First-principles data

[DFT-r2SCAN] Co3Ni4Ga5 [Pmm2, orthorhombic]: cell volume per atom = 12 Å³ per atom
[r2SCAN+U] BaCo2(AsO4)2 [R-3] (remark: the magnetic order is undecided): largest atomic magnetic moment = 2.62 μ_B, magnetization = 0.41 T, energy gain of the FM state over the most stable alternative spin configuration = 0.0 meV per magnetic atom [expt.: ordered moment 2.9 μB (single crystal, for Co, 4.2 K, helimagnetic, moments in (001) plane, neutron diffraction)]
[r2SCAN+rVV10] Li2AgAlAs2 [I-42d]: cell volume per atom = 18 Å³ per atom
[DFT-HSE06] silicon mononitride (SiN) [P63/mmc, hexagonal]: calculated bandgap = 2.2 eV
[DFT-r2SCAN] BeZnSi2As4 [P2221, orthorhombic]: net magnetization = 0.0 Bohr magnetons per atom
[DFT-r2SCAN] Ac3Ru4Ge13 [Pm-3n]: mass density = 8.39 g/cc, energy above the convex hull of competing phases = 149 meV per atom, E_coh = 4.66 eV/atom, electronic density of states at the Fermi level N(EF) = 0.47 per eV per atom
[DFT-HSE06] Zr2N2Se [P63/mmc]: net magnetization = 0.0 Bohr magnetons per atom
[DFT-r2SCAN] La2RuVO6(112) [P21/c, monoclinic]: surface energy σ = 1.4 J/m2
[r2SCAN+rVV10] Ba12Ga3O4(100) [Im-3, cubic]: surface energy σ = 0.6 J/m2
[DFT-HSE06] NaSn2I3Br2 [Cmcm, orthorhombic]: calculated min. direct gap = 1.90 eV
[DD-r2SCANH with spin-orbit coupling] Cs2MgBr4 [Pnma, orthorhombic]: minimum direct energy gap less the fundamental gap with the dielectric-dependent hybrid DD-r²SCANH = 0.00 eV
[DFT-PBEsol] LaRuIrSi2 [I-4m2, tetragonal]: cell volume per atom = 17 Å³ per atom
[DFT-r2SCAN] GdWN3 [Pna21, orthorhombic]: net magnetization = 0.0 Bohr magnetons per atom
[DFT-r2SCAN] Re2PtC [R-3m, rhombohedral], rich: C: γ (most stable face and termination, C-rich limit) = 1.66 J/m2, C-rich-limit work function ϕ of the energetically favoured termination of the easiest-to-form face = 5.43 eV
[DFT-r2SCAN] IrPt(001) [P4/nmm, tetragonal], slab: large: adsorption energy E_ads of N at the r2SCAN level = 1.08 eV, adsorption energy E_ads of O at the r2SCAN level = 1.56 eV, nitrogen adsorption energy minus oxygen adsorption energy with the r2SCAN meta-GGA functional = -0.48 eV
[RPBE] Cr3Te4(100) [I-43m, cubic]: DFT-RPBE adsorption energy E_ads of O = 0.64 eV, CO adsorption energy (RPBE) = -0.59 eV, RPBE-calculated ΔE_ads(O) − ΔE_ads(CO) = 1.23 eV
[DFT-r2SCAN] CuScTi2S6 [Cm, monoclinic]: net magnetization = 0.0 Bohr magnetons per atom
[DFT-r2SCAN] cobalt diboride (CoB2) [Pnma, orthorhombic]: net magnetization = 0.0 Bohr magnetons per atom
[DFT-r2SCAN] Co2NiSn3(0001) [P6/mmm, hexagonal] (remark: on the Ni3Sn side of (0001), next to Ni): r2SCAN dissociative adsorption energy of H2S (adjacent fragments) = -1.40 eV
[DFT-HSE06] Na2Zn3O4 [C2/c, monoclinic]: calculated bandgap = 2.9 eV
[DFT-r2SCAN] Zr2Ni2Cu5 [C2/m, monoclinic]: mass density = 8.51 g/cc, energy above the convex hull of competing phases = 4 meV per atom, E_coh = 4.71 eV/atom, electronic density of states at the Fermi level N(EF) = 0.59 per eV per atom
[DFT-r2SCAN] Zr2GeSiSbTe [P-4m2, tetragonal]: bulk elastic modulus = 54 GPa
[r2SCAN+rVV10] Cs2Sb2TeSe3 [P-1]: E_form = -0.8 eV/atom
[DFT-r2SCAN] Zr2Mo3C5(10-13) [P63/mmc, hexagonal]: surface energy σ = 2.6 J/m2
[QSGW with the vertex] MgGa3Sb8O16N [P2, monoclinic]: fundamental gap from vertex-corrected quasiparticle self-consistent GW = 2.74 eV, vertex-corrected QSGW direct band gap = 2.74 eV
[the study of adsorption in HSE06+D4 (starting from r2SCAN's structures)] BaMnO2(01-12) [P3121, trigonal], slab: large: ΔE_ads(CO) at the HSE06-D4 level = -0.33 eV
[r2SCAN+rVV10] MgIn4 [I4/mmm, tetragonal]: mass density = 6.60 g/cc, E_coh = 2.53 eV/atom, electronic density of states at the Fermi level N(EF) = 0.399 per eV per atom
[r2SCAN+rVV10] Mg5Bi2Se2 [I-42d, tetragonal]: E_form = -0.8 eV/atom
[DFT-r2SCAN] TaW2MoTcO15 [R3c, rhombohedral]: cell volume per atom = 13 Å³ per atom
[DFT-HSE06] CaLaAsTe [P42/mmc, tetragonal]: calculated min. direct gap = 0.85 eV, calculated Eg^SOC = 0.70 eV
[DFT-HSE06] Nd2Cu2O5 [Pbam, orthorhombic] (remark: 4f levels left out): calculated bandgap = 3.2 eV
[DFT-r2SCAN] In2(CN2)3 [R-3c]: E_form = 0.0 eV/atom